{"compound": "Ni at the Rh/TiN coincidence phase boundary with (111) planes facing each other and N-terminated TiN", "system": "preferred site, area per solute 1.00 nm², surface cell ratio 16:13, relative rotation 13.9°, residual TiN strain -0.4% / -0.4%", "method": "r2SCAN", "remark": "an idealized interface, with no sites tried inside the TiN", "minimum Ni-N distance from the solute [Å]": 2.11, "minimum Ni-Rh distance from the solute [Å]": 2.51, "q_Bader of the Ni solute [e]": 0.45, "local magnetic moment of the Ni solute from Hirshfeld analysis [Bohr magnetons]": 0.88, "V_Vor(Ni solute) [Å³]": 12.7}